formula	case	method	remark	ionization potential [eV]
HgCl2	sheet	DFT-r2SCAN	-	8.01
Pb2 S1 Se1	two-dimensional crystal	DFT-HSE06	doubtful	4.54
BiSbTe3	sheet, -1.5% uniaxial strain in its plane, at right angles to a shortest lattice vector	PBE+D4	-	5.05
Bi2 In1 Sb1 Te6	two-dimensional crystal, biaxial strain ε∥ = +1%	DFT-HSE06	doubtful	5.54
In4 S2 Se1 Te1	two-dimensional crystal, uniaxial strain of +1% in the sheet plane, transverse to the shortest primitive vector	DFT-PBEsol	doubtful	5.82
Pt1 S2	two-dimensional crystal	DFT-HSE06	-	7.07
Mg1 O4 Sn3	two-dimensional crystal	HSE06@PBE	doubtful	6.02
BiSbSe2Te	sheet	DFT-PBE	-	5.52
TlI	sheet	HSE06@PBE	-	5.79
Ga1 In2 Se3	two-dimensional crystal, -0.5% uniaxial strain along the shortest lattice vector	DFT-PBEsol	-	5.86
Mo1 Se1 Te1	two-dimensional crystal, biaxial strain ε∥ = +4.8%	DFT (LDA)	doubtful	5.64
InBr3	sheet	DFT-PBE	-	7.36
Ge1 P1	two-dimensional crystal, biaxial strain ε∥ = +1.5%	DFT (LDA)	-	5.84
S3 Se1 W2	two-dimensional crystal	vdW-DF-cx	doubtful	5.43
Cl2 Zn1	two-dimensional crystal, same cell size and shape as NiCl₂	HSEsol	-	8.54
In2Sb2STe5	sheet	DFT-PBE	doubtful	5.40
Br1 Cu1	two-dimensional crystal, same cell size and shape as CuI	DFT (LDA)	-	5.32
Ge1 S1	two-dimensional crystal	DFT-PBEsol	-	4.60
Mo3 S1 Se7 W1	two-dimensional crystal, biaxial strain ε∥ = -1%	PBE+SOC	doubtful	5.25
S2 W1	two-dimensional crystal, biaxial strain ε∥ = +0.8%	DFT-PBE	-	5.70
Br4 Mg1 Zn1	two-dimensional crystal	DFT-PBEsol	-	7.12
Bi1 Sb1 Se1 Te2	two-dimensional crystal, uniaxial strain of +3% in the sheet plane, transverse to the shortest primitive vector	DFT-r2SCAN	-	5.37
Ga1 In1 Te2	two-dimensional crystal	DFT-PBE	doubtful	5.41
Bi1 In2 Sb1 Te6	two-dimensional crystal	DFT-PBEsol	doubtful	5.25